Computed values

DFT (r2SCAN) run on Mo3RbS3 in #176 finished: average volume per atom = 23 Å3/atom
DFT (r2SCAN) run on VAgCaO4 in #63 finished: magnetic moment = 0.0 μB per atom
DFT (r2SCAN) run on Sn2LiS4 in #12 finished: average volume per atom = 22 Å3/atom
DFT (PBEsol) run on ThYSe2 in #166 finished: magnetic moment = 0.0 μB per atom
DFT (r2SCAN) run on Ca3SrN4 in #8 finished: magnetic moment = 0.0 μB per atom
DFT (r2SCAN) run on TaH3As2O9 in #9 finished: average volume per atom = 11 Å3/atom
DFT (r2SCAN) run on In2Ca3N4 in #58 finished: low-frequency dielectric constant = 37
DFT (r2SCAN) run on Zn4P2Se in #119 finished: me* = 0.17 m₀
DFT (r2SCAN) run on yttrium dititanate (Y2Ti2O7) in #4 finished: ΔEf = -3.7 eV atom⁻¹ [observed: Y2Ti2O7 (Fd-3m): formation enthalpy -3874 kJ/mol, or -3.65 eV/atom (298 K)]
r2SCAN, from the optical spectrum run on bismuth antimonide (BiSb) in #166 finished: intraband plasma frequency = 2.07 eV
phonons alone in r2SCAN, at 300 K run on SnZnK7Rb in #156 finished: electronic mean free path ℓ at T = 300 K calculated with r²SCAN = 47.2 nm
hybrid DFT (HSE06) run on Mg5Ca7Te4O24 in #146 finished: computed energy band gap = 5.0 eV